Relaxed structures from a DFT study of the aqueous equilibrium [Cr(NH2OH)(H2O)5]³⁺ ⇌ [Cr(NH2OH)(OH)(H2O)4]²⁺ + H⁺; ligand, in any protonation state: hydroxylamine

They can include metastable forms and fragments. Learned potentials proposed many of the starting structures.

A dissolved species (1 Cr, 12 H, 1 N and 6 O atoms, charge +2, quartet), relaxed in B3LYP-D4 in a continuum of water:
20
pbc="F F F"
Cr 0.186 0.287 -0.005
N -1.342 -2.013 0.642
O -1.454 -0.643 0.433
H -1.856 -2.536 -0.082
H -1.726 -2.268 1.564
O 1.811 1.451 -0.506
O 1.156 -1.274 0.38
O 0.073 -0.168 -1.984
O -1.001 1.957 -0.314
O 0.459 0.952 1.905
H -0.729 0.132 -2.448
H 1.893 -1.477 -0.216
H -1.906 1.813 -0.639
H 0.727 0.274 2.549
H 2.484 1.573 0.185
H -0.32 -2.261 0.6
H 2.291 1.202 -1.314
H 0.179 -1.11 -2.206
H -0.63 2.684 -0.844
H -0.293 1.425 2.302

A dissolved species (1 Cr, 12 H, 1 N and 6 O atoms, charge +2, quartet), relaxed in B3LYP-D4 in a continuum of water:
20
pbc="F F F"
Cr 0.03 0.309 -0.112
N -0.914 -2.319 0.115
O -0.685 -1.28 -0.819
H -0.368 -3.132 -0.189
H -1.905 -2.575 0.053
O 0.775 2.064 0.697
O 0.073 1.204 -1.943
O -1.829 1.082 0.129
O 1.923 -0.318 -0.455
O -0.054 -0.549 1.684
H -0.401 -1.482 1.379
H 2.623 0.029 0.126
H 1.27 2.013 1.532
H 0.636 0.787 -2.619
H -2.557 0.437 0.145
H -0.787 1.372 -2.366
H 2.057 -1.28 -0.513
H 0.784 -0.675 2.16
H 1.29 2.639 0.106
H -1.963 1.674 0.889

A dissolved species (1 Cr, 12 H, 1 N and 6 O atoms, charge +2, quartet), relaxed in B3LYP-D4 in a continuum of water:
20
pbc="F F F"
Cr 0.224 0.223 -0.06
N -1.346 -2.038 0.626
O -1.432 -0.672 0.386
H -1.869 -2.567 -0.089
H -1.737 -2.266 1.552
O 1.909 1.298 -0.571
O 1.163 -1.347 0.365
O 0.118 -0.286 -2.029
O -0.928 1.89 -0.501
O 0.482 0.934 1.834
H -0.669 0.028 -2.508
H 1.912 -1.563 -0.211
H -0.553 2.763 -0.295
H 0.911 0.311 2.446
H 1.937 1.669 -1.469
H -0.329 -2.306 0.592
H 2.175 2.014 0.031
H 0.192 -1.237 -2.221
H -1.841 1.899 -0.164
H -0.319 1.251 2.287

A dissolved species (1 Cr, 12 H, 1 N and 6 O atoms, charge +2, quartet), relaxed in B3LYP-D4 in a continuum of water:
20
pbc="F F F"
Cr 0.238 0.075 -0.128
N -2.257 -0.603 1.018
O -1.697 0.034 -0.084
H -2.987 -0.011 1.441
H -2.683 -1.502 0.745
O 0.138 0.621 -2.133
O 2.276 0.301 -0.282
O 0.192 2.042 0.39
O 0.315 -1.863 -0.766
O 0.329 -0.569 1.635
H 0.654 0.075 2.283
H 0.801 -2.474 -0.185
H -0.713 0.476 -2.58
H 2.673 0.169 -1.16
H 0.955 2.381 0.889
H -1.488 -0.775 1.713
H 0.398 1.534 -2.342
H -0.603 2.33 0.871
H 0.649 -2.018 -1.667
H 2.81 -0.222 0.34

A dissolved species with 12 outer waters (1 Cr, 36 H, 1 N and 18 O atoms, charge +2, quartet), relaxed in B3LYP-D4 in a continuum of water:
56
pbc="F F F"
Cr 0.084 -0.211 -0.622
N -1.44 -2.377 0.468
O -1.588 -1.196 -0.253
H -2.037 -3.116 0.072
H -1.693 -2.204 1.463
O 1.735 0.874 -1.066
O 1.037 -1.848 -0.256
O -0.008 -0.661 -2.598
O -1.028 1.424 -1.044
O 0.266 0.308 1.334
H -0.913 -0.726 -3.025
H 1.808 -1.742 0.321
H -1.969 1.502 -0.702
H 1.174 0.132 1.716
H 2.109 1.459 -0.348
H -0.428 -2.649 0.405
H 2.49 0.343 -1.432
H 0.519 -1.452 -2.854
H -0.605 2.311 -0.879
H 0.033 1.249 1.58
O 3.694 -0.735 -1.975
H 4.359 -0.455 -2.622
H 3.193 -1.481 -2.387
O -2.986 1.558 2.515
H -2.666 0.653 2.752
H -3.625 1.808 3.2
O -2.404 -0.702 -3.733
H -2.562 -1.478 -4.293
H -3.064 -0.768 -3.001
O -0.549 2.729 2.114
H -0.159 3.038 2.946
H -1.474 2.451 2.333
O 2.729 -0.012 2.258
H 3.308 -0.606 1.706
H 2.909 -0.227 3.185
O -3.515 1.707 -0.195
H -3.898 0.87 -0.536
H -3.451 1.605 0.782
O -0.069 3.823 -0.367
H -0.172 3.595 0.585
H 0.886 3.923 -0.506
O 2.816 2.368 0.881
H 2.876 1.632 1.532
H 2.163 2.979 1.256
O 4.269 -1.491 0.624
H 4.124 -1.252 -0.322
H 4.176 -2.455 0.662
O -1.74 -0.877 2.854
H -1.497 -1.159 3.749
H -0.923 -0.489 2.464
O -3.927 -0.749 -1.447
H -4.58 -1.444 -1.28
H -3.107 -1.012 -0.949
O 1.856 -2.643 -2.61
H 1.58 -2.538 -1.651
H 1.884 -3.591 -2.802
